Calculated properties

compound & system & theory & remark & ΔE$_{TS}$ relative to the clean surface (gas-phase reference for both) [eV] \\
\hline
elementary step HCOOH* → CHOH* + O* on Ru(10-15) precovered with 1.8 cyclopentadienyl groups per nm² & surface cell area 1.69 nm² & r2SCAN+rVV10//rev-vdW-DF2 & the same calculation in rev-vdW-DF2 missed its lab check on clean surfaces' barriers; the clean surface was searched harder than the layer; the clean surface's cell may differ in width & 0.14 \\
the reaction MoO2Cl2* + Al* → MoO2Cl* + AlCl* on Mo(321) precovered with 5.4 Al per nm² & 1.11 nm² cell & rev-vdW-DF2 & this method missed its lab check on clean surfaces' barriers & 1.31 \\
H abstraction from (CH$_{3}$)$_{3}$CNH$_{2}$* forming CH$_{3}$C(CH$_{2}$)(CH$_{3}$)NH$_{2}$* and H* on Rh(111) functionalized with 1.9 acac per nm² & 1.57 nm² cell, acac: acetylacetonate & rev-vdW-DF2 & this method missed its lab check on clean surfaces' barriers; the clean surface's cell may differ in width & 0.06 \\
the reaction Ir(CH2CHCH2)3* + O* → Ir(CH2CHCH2)2(CH2CCH2)* + OH* on Ir(211) precovered with 7.7 O per nm² & 1.82 nm² cell & RPBE//rev-vdW-DF2 & the surface itself rearranges; the layer rearranges into a higher form than its reference, and a lower one may exist; it binds differently on the clean surface; the clean surface's cell may differ in width & 4.24 \\
TiSi$_{2}$(111) surface reaction Ti(CH$_{3}$)Cl$_{3}$* → Ti(CH$_{3}$)Cl$_{2}$* + Cl* (C54 structure, Si-terminated slab, 5.9 at./nm² of preadsorbed I) & surface cell area 1.36 nm² & optB88-vdW//rev-vdW-DF2 & the same calculation in rev-vdW-DF2 missed its lab check on clean surfaces' barriers; the layer has a lower arrangement that the search missed; it binds differently on the clean surface & 0.10 \\
elementary step SiHCl$_{3}$* → SiHCl$_{2}$* + Cl* on the Si termination of tetragonal WSi$_{2}$(112) at 12.9 nm⁻² O precoverage & surface cell area 1.24 nm² & optB88-vdW//rev-vdW-DF2 & the same calculation in rev-vdW-DF2 missed its lab check on clean surfaces' barriers; the surface itself rearranges; may include a further rebuilding of the surface; the barrier may be too low, as DFT didn't follow the whole path; it binds differently on the clean surface & 0.60 \\